With HSE06 hybrid DFT, we obtain for near-interface O vacancy in HfO2/Si(001) (6.5 Å into the amorphous HfO2 from interface 1, the upper (001) face of Si against HfO2) (remark: one site in one model; shallow levels aren't counted; a lower structure may be missing) an equilibrium trap charge state with EF at Ev of Si of 2 e and a stable charge state at the Si CBM of 1 e.
Calculations on a silicon vacancy near the interface between SiO2 and Si(001) in model 3 (7.6 Å into the Si from interface 1, at a site bonded to 4 Si) with HISS (remark: one site in one model; shallow levels aren't counted) yield an equilibrium trap charge state with EF at Ev of Si of 1 e and a stable charge state at the Si CBM of -2 e.